First-principles data

At the HISS level, an O vacancy in amorphous In-Ga-Zn oxide (In:Ga:Zn = 2:1:1) (171-atom sample no. 3, Fermi level at the conduction band minimum, against ½O2) (remark: a learned potential made the glass; not checked against measurements; the highest saddle's energy is only estimated) shows an E_f + Em (lowest formation energy, long-range migration barrier), q = +2 of 4.11 eV. According to DD-PBE0, missing oxygen atom in amorphous In-Ga-Zn oxide with In, Ga and Zn in the atomic ratio 2:1:2 (161-atom supercell, sample 3, EF at the CBM, referenced to ½O₂) (remark: a learned potential made the glass; not checked against measurements) has an E_f + Em (lowest formation energy, long-range migration barrier), q = +2 of 4.01 eV. At the HSE06 (relaxed in HSE06) level, H interstitial in amorphous In-Ga-O (In:Ga = 3:1) (180-atom supercell, sample 3, EF at the CBM, referenced to ½H₂) (remark: a learned potential made the glass; the activation energy is too high, to judge by measurements) shows an E_f + Em (lowest formation energy, long-range migration barrier), q = +1 of -0.06 eV. According to HSE06 (relaxed in HSE06), interstitial H in amorphous In-Ga-Zn oxide (In:Ga:Zn = 5:1:3) (168-atom sample no. 2, Fermi level at the conduction band minimum, against ½H2) (remark: a learned potential made the glass; the activation energy is too high, to judge by measurements) has an E_f + Em (lowest formation energy, long-range migration barrier), q = +1 of 0.07 eV. At the HSE06 level, V_O defect in amorphous In-Zn oxide, In/Zn = 2/1 (168-atom supercell, sample 5, EF at the CBM, referenced to ½O₂) (remark: a learned potential made the glass; not checked against measurements; corrected for the glass's own relaxation) shows an E_f + Em (lowest formation energy, long-range migration barrier), q = +2 of 2.26 eV. At the DD-PBE0 level, interstitial H in amorphous In-Ga oxide (In:Ga = 1:5) (180-atom sample no. 1, Fermi level at the conduction band minimum, against ½H2) (remark: a learned potential made the glass; the activation energy is too high, to judge by measurements) shows an E_f + Em (lowest formation energy, long-range migration barrier), q = +1 of 1.46 eV. At the HSE06 level, missing oxygen atom in amorphous In-Ga-Zn oxide with In, Ga and Zn in the atomic ratio 3:1:2 (168-atom supercell, sample 3, EF at the CBM, referenced to ½O₂) (remark: a learned potential made the glass; not checked against measurements; corrected for the glass's own relaxation) shows an E_f + Em (lowest formation energy, long-range migration barrier), q = +2 of 3.25 eV. According to HISS, H_i in a-In-Ga-Zn-O (In:Ga:Zn = 5:1:6) (162-atom supercell, sample 5, EF at the CBM, referenced to ½H₂) (remark: a learned potential made the glass; the activation energy is too high, to judge by measurements) has an E_f + Em (lowest formation energy, long-range migration barrier), q = +1 of 0.32 eV.